Calculated properties

| formula | case | method | remark | result |
|---|---|---|---|---|
| amorphous Ta₂O₅ with 4.7 OH per nm² on which Mo(cht)(CO)₃ has adsorbed as Mo(cht)(CO)₂* with release of CO | reaction Mo(cht)(CO)2* + H2 → Mo(cht)(CO)(H2)* + CO, surface cell area 1.27 nm², p = 10 Pa | transition-state theory on r²SCAN+rVV10 | not checked against measurements; one patch of a glass that a learned potential made; the ligand could probably leave far faster unaided; the slab has a lower form; with estimated vibrations | log10 of the frequency factor for reaction of the adsorbed molecule in s⁻¹ at 250 °C 15.4; log10 of the rate constant from the adsorbed state in s⁻¹ at 250 °C -3.0 |
| TiN (100), bare | reaction [C6H6N]* + Mo(cht)(CO)3 → [C6H6N]Mo(cht)(CO)2* + CO (Mo(cht)(CO)3 = tricarbonyl(cycloheptatriene)molybdenum) at a full inhibitor layer of aniline (bound by aniline → C6H6N* + ½ H2; 4.5 per nm²), surface cell area 1.78 nm², p = 10 Pa | transition-state theory on r²SCAN+rVV10 | not checked against measurements; from a constrained structure, not a true saddle; with estimated vibrations | log10 of the frequency factor for reaction of the adsorbed molecule in s⁻¹ at 250 °C 10.8; log10 of the rate constant from the adsorbed state in s⁻¹ at 250 °C -37.2 |
| clean (0001) surface of ruthenium | reaction [C9H15N2]* + Hf(NMe2)4 → NMe2* + [C9H15N2]Hf(NMe2)3* (Hf(NMe2)4 = tetrakis(dimethylamido)hafnium) at a full inhibitor layer of 1,3-diisopropylimidazol-2-ylidene (bound by IiPr → C9H15N2* + ½ H2; 1.9 per nm²), surface cell area 1.57 nm², p = 10 Pa | transition-state theory on r²SCAN+rVV10 | not checked against measurements; from a constrained structure, not a true saddle; with estimated vibrations | log10 of the frequency factor for reaction of the adsorbed molecule in s⁻¹ at 250 °C 8.6; log10 of the rate constant from the adsorbed state in s⁻¹ at 250 °C -29.8 |
| bare W-terminated WC(0001) | reaction Ru(tmm)(CO)3 → Ru(tmm)(CO)2* + CO* (Ru(tmm)(CO)3 = tricarbonyl(trimethylenemethane)ruthenium) at a full inhibitor layer of aniline (bound by aniline → C6H6N* + ½ H2; 3.4 per nm²), less one molecule per cell,, surface cell area 0.88 nm², p = 10 Pa | transition-state theory on r²SCAN+rVV10 | not checked against measurements; a higher saddle may lie on the way; a spectator ligand has slipped on or left its metal; the layer has a lower form; with estimated vibrations | log10 of the frequency factor for reaction of the adsorbed molecule in s⁻¹ at 250 °C 13.1; log10 of the rate constant from the adsorbed state in s⁻¹ at 250 °C 7.8 |
| aminated monoclinic HfO2(001), with 3.8 bridging NH2 and 3.8 bridging OH per nm² | reaction N-H* + Ru(EtCp)2 → N-Ru(EtCp)* + EtCpH (Ru(EtCp)2 = bis(ethylcyclopentadienyl)ruthenium), 1.06 nm² cell, gas at 10 Pa | transition-state theory on r²SCAN+rVV10 | this method missed its lab check on sticking probabilities; crowded by its periodic images; the slab has a lower form; with estimated vibrations | log10 of the frequency factor for reaction of the adsorbed molecule in s⁻¹ at 250 °C 13.1; log10 of the rate constant from the adsorbed state in s⁻¹ at 250 °C -10.3 |
| clean (111) surface of copper | reaction [C4H9S]* + Ru(dmpd)2 → dmpd* + [C4H9S]Ru(dmpd) (Ru(dmpd)2 = bis(2,4-dimethylpentadienyl)ruthenium) at a full inhibitor layer of butanethiol (bound by BuSH → C4H9S* + ½ H2; 6.1 per nm²), less one molecule per cell,, surface cell area 1.48 nm², p = 10 Pa | transition-state theory on r²SCAN+rVV10 | not checked against measurements; an inhibitor lifts off the surface, over an unknown barrier; from a constrained structure, not a true saddle; with estimated vibrations | log10 of the frequency factor for reaction of the adsorbed molecule in s⁻¹ at 250 °C 14.4; log10 of the rate constant from the adsorbed state in s⁻¹ at 250 °C -31.5 |
| NiAl (110), bare | reaction HfCp(NMe2)3 → Hf(NMe2)3* + C5H5* (HfCp(NMe2)3 = (cyclopentadienyl)tris(dimethylamido)hafnium), surface cell area 0.92 nm², p = 10 Pa | transition-state theory on r²SCAN+rVV10 | this method missed its lab check on sticking probabilities; a lower path may exist; crowded by its periodic images; with estimated vibrations | log10 of the frequency factor for reaction of the adsorbed molecule in s⁻¹ at 250 °C 13.4; log10 of the rate constant from the adsorbed state in s⁻¹ at 250 °C -5.7 |
| a-MoO₃ with 4.1 OH/nm² (Mo native oxide model) | reaction O-[C4H12NSi]* + Hf(NMe2)4 → O-Hf(NMe2)3* + [C4H12NSi]NMe2 (Hf(NMe2)4 = tetrakis(dimethylamido)hafnium) at a full inhibitor layer of bis(dimethylamino)dimethylsilane (bound by SiMe2(NMe2)2 + H* → SiC4H12N* + C2H7N; 2.0 per nm²), less one molecule per cell,, surface cell area 1.46 nm², p = 10 Pa | transition-state theory on r²SCAN+rVV10 | not checked against measurements; a structure isn't fully relaxed; from a constrained structure, not a true saddle; its electronic state is in doubt; may be too low, as electrons probably enter the slab's coarsely sampled conduction band; one patch of a glass that a learned potential made; with estimated vibrations | log10 of the frequency factor for reaction of the adsorbed molecule in s⁻¹ at 250 °C 13.4; log10 of the rate constant from the adsorbed state in s⁻¹ at 250 °C -6.5 |
| wz-CoO(0001) with 5.7 bridging OH nm⁻², as a model of the native oxide on cobalt | reaction Ru(tmm)(CO)3 → Ru(tmm)(CO)2* + CO (Ru(tmm)(CO)3 = tricarbonyl(trimethylenemethane)ruthenium) at a full inhibitor layer of butanethiol (bound by BuSH + OH* → C4H9S* + H2O; 5.7 per nm²), less one molecule per cell,, surface cell area 1.40 nm², p = 10 Pa | transition-state theory on r²SCAN+rVV10 | not checked against measurements; a higher saddle may lie on the way; with estimated vibrations | log10 of the frequency factor for reaction of the adsorbed molecule in s⁻¹ at 250 °C 13.0; log10 of the rate constant from the adsorbed state in s⁻¹ at 250 °C -17.2 |
| clean (110) surface of tungsten | reaction Si(OH)(OtBu)3 → Si(OH)(OtBu)2* + OtBu* (Si(OH)(OtBu)3 = tris(tert-butoxy)(hydroxy)silane) at a full inhibitor layer of (dimethylamino)trimethylsilane (bound by SiMe3(NMe2) → SiC5H14N* + ½ H2; 2.0 per nm²), surface cell area 1.48 nm², p = 10 Pa | transition-state theory on r²SCAN+rVV10 | not checked against measurements; from a constrained structure, not a true saddle; the inhibitors move aside, over an unknown barrier; with estimated vibrations | log10 of the frequency factor for reaction of the adsorbed molecule in s⁻¹ at 250 °C 11.5; log10 of the rate constant from the adsorbed state in s⁻¹ at 250 °C -50.6 |
| β-Si₃N₄(0001) functionalized with Si-H (6.0 nm⁻²) and NH (6.0 nm⁻²) | reaction Si-H* + HfCp(NMe2)3 → Si-Hf(C5H5)(NMe2)2* + HNMe2 (HfCp(NMe2)3 = (cyclopentadienyl)tris(dimethylamido)hafnium), surface cell area 1.50 nm², p = 10 Pa | transition-state theory on r²SCAN+rVV10 | this method missed its lab check on sticking probabilities; a lower path may exist; with estimated vibrations | log10 of the frequency factor for reaction of the adsorbed molecule in s⁻¹ at 250 °C 9.3; log10 of the rate constant from the adsorbed state in s⁻¹ at 250 °C -10.7 |
| clean (111) surface of platinum | reaction MoO2Cl2 → MoO2Cl* + Cl* at a full inhibitor layer of butylphosphonic acid (bound by BuPO3H2 → PC4H10O3* + ½ H2; 4.8 per nm²), surface cell area 1.67 nm², p = 10 Pa | transition-state theory on r²SCAN+rVV10 | not checked against measurements; from a constrained structure, not a true saddle; the top may be a constrained point on the way into the layer; with estimated vibrations | log10 of the frequency factor for reaction of the adsorbed molecule in s⁻¹ at 400 °C 13.6; log10 of the rate constant from the adsorbed state in s⁻¹ at 400 °C 3.8 |
| 4H-SiC(0001), with one OH on each top Si atom | reaction O-H* + HfCp(NMe2)3 → O-Hf(NMe2)3* + CpH (HfCp(NMe2)3 = (cyclopentadienyl)tris(dimethylamido)hafnium), 0.98 nm² cell, gas at 10 Pa | transition-state theory on r²SCAN+rVV10 | this method missed its lab check on sticking probabilities; on the hexagonally stacked one of this polytype's two terraces; the saddle may be that of another motion; with estimated vibrations | log10 of the frequency factor for reaction of the adsorbed molecule in s⁻¹ at 250 °C 11.5; log10 of the rate constant from the adsorbed state in s⁻¹ at 250 °C -7.2 |
| clean (0001) surface of cobalt | reaction [C5H14NSi]* + CoCp(CO)2 → C5H5* + [C5H14NSi]Co(CO)2* (CoCp(CO)2 = dicarbonyl(cyclopentadienyl)cobalt) at a full inhibitor layer of (dimethylamino)trimethylsilane (bound by SiMe3(NMe2) → SiC5H14N* + ½ H2; 2.0 per nm²), less one molecule per cell,, surface cell area 1.47 nm², p = 10 Pa | transition-state theory on r²SCAN+rVV10 | not checked against measurements; from a constrained structure, not a true saddle; with estimated vibrations | log10 of the frequency factor for reaction of the adsorbed molecule in s⁻¹ at 250 °C 13.1; log10 of the rate constant from the adsorbed state in s⁻¹ at 250 °C -11.4 |
| native-oxide model for ruthenium consisting of a disordered RuO₂ layer on Ru(0001) with 3.8 OH per square nanometre | reaction Hf(NMe2)4 → C8H23HfN4* + H* (by C-H scission; Hf(NMe2)4 = tetrakis(dimethylamido)hafnium) at a full inhibitor layer of bis(dimethylamino)dimethylsilane (bound by SiMe2(NMe2)2 + H* → SiC4H12N* + C2H7N; 1.9 per nm²), surface cell area 1.57 nm², p = 10 Pa | transition-state theory on r²SCAN+rVV10 | not checked against measurements; one patch of a glass that a learned potential made; with estimated vibrations | log10 of the frequency factor for reaction of the adsorbed molecule in s⁻¹ at 250 °C 13.1; log10 of the rate constant from the adsorbed state in s⁻¹ at 250 °C 4.1 |
| clean (110) surface of molybdenum | reaction Mo(CO)6 → Mo(CO)5* + CO* at a full inhibitor layer of ethanethiol (bound by EtSH → C2H5S* + ½ H2; 5.9 per nm²), less one molecule per cell,, surface cell area 1.54 nm², p = 10 Pa | transition-state theory on r²SCAN+rVV10 | not checked against measurements; from a constrained structure, not a true saddle; the inhibitors move aside, over an unknown barrier; the top may be a constrained point on the way into the layer; with estimated vibrations | log10 of the frequency factor for reaction of the adsorbed molecule in s⁻¹ at 250 °C 9.4; log10 of the rate constant from the adsorbed state in s⁻¹ at 250 °C -3.0 |